DFT results

Compound; Case; Method; Remark; Bader charge of Br (ground state) [e]; Bader charge of Br (with the core hole, counting its charge) [e]; Adsorbate's gain of Bader electrons with the core hole (which overstates the charge transfer)
bare (10-10) face of GaN; Br atom (bonded to H, and to Ga of the surface) of intact adsorbed HBr, at a coverage of 1.01/nm²; r2SCAN on r2SCAN+rVV10 geometries; at best metastable, as a reacted form is lower; -0.08; 0.38; 0.29